DFT results

When Hf₃TaNb₂C₆ (No. 12) is calculated with rev-vdW-DF2, the density of states N(E) averaged over approximately EF ± 0.4 eV is 0.298 states/eV per atom.
We ran HISS+SOC on Ba₂LaRh(100) (No. 129) (10.2 Å film) (remark: doubtful: it includes the strain energy of another functional's geometry) and found that its surface energy σ is 0.56 J/m^2.
We ran vdW-DF2 on Vac_Fe× in MnFe₂PtNi₁₂ (No. 139) (32-atom cell) and found that its density of states N(E) averaged over approximately EF ± 0.4 eV is 1.158 states/eV per atom, its spin polarization P close to the Fermi level is -34.45 %, its total spin magnetic moment of the cell is 29.21 μ_B and its highest spin magnetic moment among all atomic sites is 3.371 μ_B.
We ran HSE06 on a neutral P vacancy in YZrPSe (R3m) (28-atom cell, from the pure elements) (remark: doubtful: it includes the strain energy of another functional's geometry) and found that its ΔEf is 4.52 eV.
We ran PBEsol on RbNa₂AcI₆ (No. 146) and found that its calculated largest energy gap near the Fermi level is 3.874 eV and its calculated energy of the lowest unoccupied state relative to the highest occupied state is 3.874 eV.
We ran r²SCAN+SOC on Al₅As₃Sb₂(112̄0) (No. 160) (8.3 Å film) (remark: doubtful: it includes the strain energy of another functional's geometry) and found that its surface energy σ is 0.68 J/m^2.
We ran HSE06 on Ir_Ga× (10-fold site) in ScIr₂Ga₄ (No. 166) (49-atom cell) and found that its density of states N(E) averaged over approximately EF ± 0.4 eV is 0.323 states/eV per atom.
We ran OFR2 on Vac_Ge× in Ti₃Mo₃Ge₂Si (No. 157) (27-atom cell, from the pure elements) (remark: doubtful: it includes the strain energy of another functional's geometry) and found that its ΔEf is 3.15 eV.